Computed values

Cu3Pt9Al4 (Amm2) / SevenNet-l3i5 (machine-learned potential) (remark: without LO-TO splitting) / highest optical phonon frequency at Γ: 302 cm-1
SrCuIn3 (I4mm) / SevenNet-0 (machine-learned potential) (remark: without LO-TO splitting) / highest optical phonon frequency at Γ: 168 cm-1
HfTa3Nb2Ru6 (P4mm) / SevenNet-l3i5 (machine-learned potential) (remark: without LO-TO splitting) / highest optical phonon frequency at Γ: 183 cm-1
Sr4SeTe3 (Cmmm) / DFT (r2SCAN) (remark: without LO-TO splitting) / highest optical phonon frequency at Γ: 159 cm-1
RhC6N6H3 (P-31m) / DFT (PBEsol) (remark: without LO-TO splitting) / highest optical phonon frequency at Γ: 2312 cm-1
Ni2AuAl (P4/mmm) / MACE-MPA-0 (machine-learned potential) (remark: without LO-TO splitting) / highest optical phonon frequency at Γ: 257 cm-1
PtAuBi2 (P-3m1) / DFT (PBEsol) (remark: without LO-TO splitting) / highest optical phonon frequency at Γ: 159 cm-1
CdZn3S3Se (P3m1) / Stillinger-Weber (force field) (remark: without LO-TO splitting) / highest optical phonon frequency at Γ: 456 cm-1
V2Au3 (I4/mmm) / PET-MAD-S 1.6 (machine-learned potential) (remark: without LO-TO splitting) / highest optical phonon frequency at Γ: 250 cm-1
NiAl2 (Fm-3m) / DFT (LDA) (remark: without LO-TO splitting) / highest optical phonon frequency at Γ: 312 cm-1
ScNi2Ga7 (I4/mmm) / SevenNet-0 (machine-learned potential) (remark: without LO-TO splitting) / highest optical phonon frequency at Γ: 234 cm-1
Ni4Sn3In (Cm) / SevenNet-0 (machine-learned potential) (remark: without LO-TO splitting) / highest optical phonon frequency at Γ: 208 cm-1
ordered NbSn1.5Ge0.5 (Fdd2) / PET-MAD-S 1.6 (machine-learned potential) (remark: without LO-TO splitting) / highest optical phonon frequency at Γ: 263 cm-1
Sn3PdNi12 (P4/mmm) / MACE-MPA-0 (machine-learned potential) (remark: without LO-TO splitting) / highest optical phonon frequency at Γ: 241 cm-1
SrPbLa2CoTe2O12 (R3) / MACE-MPA-0 (machine-learned potential) (remark: without LO-TO splitting) / highest optical phonon frequency at Γ: 651 cm-1
Mn3Pb (Pm-3m) / PET-OMat-S (machine-learned potential) (remark: not the ground state; without LO-TO splitting) / highest optical phonon frequency at Γ: 191 cm-1